diffusion of the interstitial H along the Σ5 (210)[001] symmetric tilt grain boundary in L12 Al3Sc was studied in DFT-r2SCAN (remark: not checked against measurements), where its segregation energy from the same defect in bulk Al3Sc (negative if bound) equals -0.47 eV.